Simulation summary

r2SCAN meta-GGA predicts that ZnSnF4 (C2/c, no. 15) has a hole eff. mass (20° from [101]) of 1.7 m0, a mh* (∥ b) of 1.8 m0 and a hole eff. mass (4° from [10−1]) of 7.1 m0.

r2SCAN meta-GGA predicts that Ca2PdAs2 (C2/m, no. 12) has a bare Drude plasma energy of 1.78 eV, a lowest bare plasma energy over all polarisations of 1.44 eV, a lowest volume plasmon energy Ep of 14.32 eV, a solar absorptance of an opaque sample of 61 %, a daylight transmittance of a 10 nm film of 32 % and a width of the hyperbolic frequency range of 0.02 eV.

r2SCAN meta-GGA gives Fe2Rh4InAl (P4/mmm, no. 123) a Fe 3d partial density of states at the Fermi level per eV per Fe atom of 0.59, a Rh 4d partial density of states at the Fermi level per eV per Rh atom of 0.37, an In 5s partial density of states at the Fermi level per eV per In atom of 0.020, an In 5p partial density of states at the Fermi level per eV per In atom of 0.18 and an Al 3p partial density of states at the Fermi level per eV per Al atom of 0.19.

r2SCAN meta-GGA predicts that Mg5In6Bi (Immm, no. 71) has a plasma frequency ωp of 6.38 eV, an rms electron group velocity at EF of 9.51 ×10⁵ m/s, a ρ·λ of 12.4 ×10⁻¹⁶ Ω m², a smallest intraband plasma frequency of 5.82 eV, a maximum plasma energy ħω_p of 6.76 eV and a best-axis ρλ of 11.0 ×10⁻¹⁶ Ω m².

r2SCAN meta-GGA gives NiIr2Pt (P4mm, no. 99) a ρλ along the worst axis of 11.5 ×10⁻¹⁶ Ω m².

r²SCAN+rVV10 shifted to the HSE06 gap gives C8H24Cl2N4 (P21/c, no. 14) a direct absorption onset at α = 1 μm⁻¹ of 6.93 eV, a calculated offset of the absorption onset above the band gap of 0.16 eV, a direct absorption onset at α = 10 μm⁻¹ of 7.18 eV, an absorption coefficient at 589 nm from direct transitions of 0.00 per μm and a photovoltaic efficiency limit of a 0.5 μm film from direct optical transitions of 0.0 %.

HSE06 hybrid DFT predicts that C12H18BBrN3P (P-1, no. 2) has a calculated band gap of 4.32 eV.

r²SCAN+rVV10 predicts that AgIn5Te8 (F-43m, no. 216) has an average Bader volume per Ag atom of 25.8 Å3, an average Bader volume per In atom of 20.9 Å3 and an average Bader volume per Te atom of 40.8 Å3.

HSE06 hybrid DFT gives MnFe6Al5 (Cmmm, no. 65) a calculated band gap of 0.00 eV.

r2SCAN meta-GGA gives Sr2In (Pnma, no. 62) a width of the hyperbolic frequency range of 0.00 eV and a mean imaginary dielectric constant ε₂ due to interband transitions at wavelengths of 800 to 2500 nm of 24.

HSE06 hybrid DFT gives langbeinite-type K2Mg2Be3F12 a calculated direct band gap of 9.48 eV and a calculated Eg^SOC of 9.47 eV.

HSE06 hybrid DFT predicts that C34H30N2NiO12 (P-1, no. 2) has a calculated direct band gap of 3.30 eV.

r²SCAN shifted to the HSE06 gap gives EuBS3O12 (C2/c, no. 15) a refractive index n (λ → ∞) of 1.66, an ε_inf of 2.74, an index of refraction at 589 nm of 1.74, a zero-frequency electronic birefringence Δn(0) of 0.069, a birefringence value (Δn) at λ = 589 nm of 0.126 and a direct absorption onset at α = 1 μm⁻¹ of 2.74 eV.

r2SCAN meta-GGA gives Ca2MgIr4P3 (P-4m2, no. 115) an Ir 5d electron count per atom (filled states) of 8.2, an Ir 5d-band center vs. EF (occupied states) of -3.21 eV, a P 3p electron count per atom (filled states) of 3.8 and a P 3p-band center vs. EF (occupied states) of -5.15 eV.

r2SCAN meta-GGA gives Ni2InGe (P21/m, no. 11) a Ni 3d electron count per atom (filled states) of 8.9, a Ni 3d-band center vs. EF (occupied states) of -2.08 eV, an In 5s electron count per atom (filled states) of 1.2, an In 5s-band center vs. EF (occupied states) of -5.50 eV, an In 5p electron count per atom (filled states) of 2.1 and an In 5p-band center vs. EF (occupied states) of -3.47 eV.

r2SCAN meta-GGA predicts that Na4Tb3PuS8 (R-3m, no. 166) has an electron DOS effective mass of 10 m0, an effective density of states for electrons at T = 300 K of 8.5e+20 cm^-3, a gap to the next-higher conduction band in the same spin channel of 0.02 eV, a density-of-states mass md* for holes of 20 m0, a NV (300 K) of 2.2e+21 cm^-3 and an energy separation to the next valence band of the same spin of 0.14 eV.